Simulation summary

crystal & symmetry & functional & result \\
\hline
triclinic Ca₂Ge(PO₄)₂·2H₂O & #2 & DFT (r2SCAN) & formation energy -2.14 eV/atom \\
monoclinic Br₂CdO₂Sr₂ & #12 & DFT (r2SCAN) & energy above hull 0.0 meV/atom; cohesive energy 4.15 eV/atom; density 4.89 g/cm³ \\
trigonal Ra₃Se₂Te & #164 & r2SCAN+rVV10 & formation energy -2.16 eV/atom \\
monoclinic Ag₅Ba₂GdSe₆ & #12 & r2SCAN+rVV10 & energy above hull 0.0 meV/atom; cohesive energy 4.09 eV/atom; density 6.75 g/cm³ \\
tetragonal OPdPuTe₂ & #129 & DFT (r2SCAN) & states at Fermi level with spin-orbit coupling 0.87 per eV per atom \\
monoclinic Ga₂S₂Te & #9 & hybrid DFT (HSE06) & theoretical least direct gap 2.71 eV; theoretical band gap with spin-orbit coupling 2.63 eV; theoretical least direct gap with spin-orbit coupling 2.63 eV \\
β-SeO2 & Pmc21 & r2SCAN+rVV10 shifted to the HSE06 gap & onset of direct absorption at 1 per μm 5.46 eV; theoretical onset above band gap 0.27 eV; onset of direct absorption at 10 per μm 5.56 eV; direct absorption at 589 nm 0.00 per μm; efficiency of an ideal solar cell 0.5 μm thick by direct absorption 0.0 % \\
hexagonal Co₂Ga₃Hf & #191 & DFT (r2SCAN) & mean interband ε2 from 800 to 2500 nm 33 \\
CaBi2B4O10 & P-1 & r2SCAN + spin-orbit coupling & valence spin splitting 0.00 meV; valence spin splitting coefficient α 0.00 eV Å; conduction spin splitting 0.00 meV; conduction spin splitting coefficient α 0.00 eV Å \\
triclinic Cl₈CsNpPb₂ & #2 & r2SCAN+rVV10 & electron effective mass 0.93 m_e \\
tetragonal Ni₅SbSi & #123 & DFT (r2SCAN) & states at Fermi level with spin-orbit coupling 0.55 per eV per atom \\
KNF6 & R-3m & DFT (r2SCAN) & electron mass (in the ab plane) 1.4 m_e; electron mass (along c) 2.0 m_e \\
tetragonal In₄SnSr₂Zn₃ & #115 & DFT (r2SCAN) & colour CIELAB (L*) 81; colour CIELAB (a*) 2; colour CIELAB (b*) -5; colour CIELAB (C*) 5 \\
rhombohedral BrCaPZn & #166 & r2SCAN+rVV10 & nearest neighbours (Zn–P) 2.44 Å; nearest neighbours (Ca–Br) 2.85 Å \\
La2IrZn & P21/m & DFT (r2SCAN) & formation energy -0.60 eV/atom \\
monoclinic Mg₈PtSi₂ & #12 & DFT (r2SCAN) & permittivity at 633 nm (ε1) 4.8; permittivity at 633 nm (ε2) 30 \\